Computed values

r2SCAN gives Ba2NdAlO5 (space group P21) a me* (DOS) of 0.55 m_e, an effective density of states in the conduction band at room temperature of 1e+19 cm^-3, a ΔE to next CB of 0.33 eV, a hole eff. mass of 11 m_e, a mdh* of 12 m_e and a valence-band effective DOS at room temperature of 1.1e+21 cm^-3. r2SCAN gives Y2IrCu3Ga4 (space group P-4m2) a lightness (L*) of 79, a CIELAB a* of 4, a yellowness (b*) of 9 and a chroma in the CIE L*a*b* colour space of 10. r2SCAN predicts that Fe2Ga3 (space group P-3m1) has an imaginary part of the interband dielectric function at 3 eV of 17 and an imaginary part of the interband dielectric function at 5 eV of 12. r2SCAN+U gives Ca2CoRhO6 (space group P-1) a magnitude of the Co quadrupole coupling constant of 144 MHz, a Co NQR frequency ν_NQR (highest line) of 30.8 MHz, a Vzz(Rh) of -4.43 ×10²¹ V/m² and an EFG asymmetry parameter η at the Rh site of 0.20.